{"compound": "MgTe", "space_group": "F-43m", "method": "r2SCAN meta-GGA", "shear modulus μ [GPa]": 14, "Young's modulus (Y) [GPa]": 36}
{"compound": "Ti6Ta3Au4C6", "space_group": "R-3m", "system": "(0001) surface plane", "method": "r2SCAN meta-GGA", "electron work function [eV]": 3.9}